{"formula": "GeSb2Se2Te2", "case": "neutral Ge vacancy in a sheet, 28-atom cell", "xc": "r2SCAN+rVV10", "remark": "doubtful", "ionization potential [eV]": 5.9}
{"formula": "germanium selenide", "case": "sheet", "xc": "PBE", "ionization potential [eV]": 4.2}
{"formula": "ilmenite-type lithium niobate", "sg": "R-3", "case": "(11-20) slab, 10.4 Å thick layer", "xc": "PBEsol", "ionization potential [eV]": 7.1}
{"formula": "Mo2S3Te", "sg": "P2_1/m", "case": "sheet, 1-layer slab", "xc": "PBE+D3(BJ)", "remark": "doubtful", "ionization potential [eV]": 5.0}
{"formula": "Re3Se4Cl", "sg": "P-1", "case": "sheet, 1 layer", "xc": "LDA", "ionization potential [eV]": 6.5}
{"formula": "GaAlN2", "sg": "R3m", "case": "(11-20) surface, 4.7 Å film", "xc": "PBE+D4", "ionization potential [eV]": 5.3}
{"formula": "germanium phosphide", "case": "point defect V(Ge)^0 (site 3 of 3) in a sheet, supercell size: 36 atoms", "xc": "HSE06", "remark": "doubtful", "ionization potential [eV]": 5.5}
{"formula": "ScNbCo2Sb2", "sg": "R3m", "case": "(11-20) surface, 8.3 Å film", "xc": "PBE", "ionization potential [eV]": 4.1}